Calculated properties

Q: What does DFT (PBEsol) give for ordered AgIn0.5Ga0.5O2 in #166 (superlattice with 1/1 periodicity) (remark: doubtful)?
A: The static dielectric constant is 11.

Task: estimate the DFT (PBEsol) result for BaMgS2O8 in #148 (under biaxial strain of +2.4% in the (10-10) plane).
Answer: static dielectric constant 9

Q: What does DFT (PBEsol) give for BeCdZnTe2Se in #5 (remark: doubtful)?
A: The static dielectric constant is 11.

Q: What does DFT (PBEsol) give for SrCdSn2O6 in #146?
A: The static dielectric constant is 19.